r²SCAN+rVV10 gives a neutral vacant nitrogen site in orthorhombic AsCa3N (N-rich) an energy of formation of 3.82 eV.
r²SCAN gives a neutral vacant cobalt site in Co3Fe2Ge [P-3m1] (Co-rich) an energy of formation of 1.09 eV.
r²SCAN+rVV10 predicts that a neutral vacant selenium site in rhombohedral Bi2Se3 [R-3m] (Se-rich) has an energy of formation of 1.91 eV.
r²SCAN+U gives a neutral vacant chromium site in CrFeO6Te [P42nm] (Cr-rich) an energy of formation of 9.75 eV.
r²SCAN predicts that a neutral vacant tellurium site in AgCuHgSnTe4 [I-4] (Te-rich) has an energy of formation of 1.38 eV.
r²SCAN predicts that a neutral vacant sulfur site in S4SiZn2 [I-42m] (S-rich) has an energy of formation of 3.15 eV.
r²SCANh gives a neutral vacant gallium site in GaSe5Y6 [C2/m] (Ga-rich) an energy of formation of 2.85 eV.
r²SCAN predicts that a neutral vacant nitrogen site in FeMn2N8Sr8 [C2/m] (N-rich) has an energy of formation of 2.62 eV.
r²SCAN gives a neutral vacant manganese site in GeMnPd [P-62m] (Mn-rich) an energy of formation of 1.04 eV.
r²SCAN predicts that a neutral vacant carbon site in CMoTa [C2/m] (C-rich) has an energy of formation of 2.23 eV.
r²SCAN predicts that a neutral N vacancy in ZnBeSi2N4 [Pc] (N-rich) has an energy of formation of 5.36 eV.
r²SCAN predicts that a neutral vacant gallium site in Ga16Nd4Pt3 [P4/mmm] (Ga-rich) has an energy of formation of 0.62 eV.
r²SCAN predicts that a neutral vacant oxygen site in O4Y2 [C2/m] (O-rich) has an energy of formation of 0.67 eV.
r²SCAN gives a neutral Sb vacancy in half-Heusler MgPtSb [F-43m] (Sb-rich) an energy of formation of 2.65 eV.
r²SCAN+rVV10 predicts that a neutral vacant selenium site in 1T-PtSe2 (Se-rich) has an energy of formation of 2.14 eV.
r²SCAN+rVV10 gives a neutral Ag vacancy in Ag2GeTe2S [Cmc21] (Ag-rich) an energy of formation of 0.26 eV.
r²SCAN+rVV10 gives a neutral Ga vacancy in CuMg2GaSe4 [I-42m] (Ga-rich) an energy of formation of 4.07 eV.
r²SCAN gives a neutral Pd vacancy in Fe3Pd [Fm-3m] (Pd-rich) an energy of formation of 1.56 eV.
r²SCAN gives a neutral vacant copper site in CuPPtSe2 [Cmc21] (Cu-rich) an energy of formation of 0.24 eV.
r²SCAN gives a neutral vacant oxygen site in MnO20Ru4Sr10 [I4/m] (O-rich) an energy of formation of 3.58 eV.
r²SCAN+rVV10 gives a neutral vacant magnesium site in ordered Mg0.75Cd0.25Se [P-43m] (Mg-rich) an energy of formation of 5.70 eV.
r²SCAN gives a neutral vacant oxygen site in double perovskite IrLa2NaO6 (O-rich) an energy of formation of 3.74 eV.
r²SCAN gives a neutral vacant aluminum site in YAP (AlO3Y) (Al-rich) an energy of formation of 13.04 eV.
r²SCAN+rVV10 gives a neutral Ag vacancy in AgMg2InTe4 [I-42m] (Ag-rich) an energy of formation of 1.10 eV.